First-principles data

When C7H7NO3S (P-1) (at 6 GPa) is calculated with SCAN0, the theoretical lowest direct band-gap energy E_dir is 3.577 eV.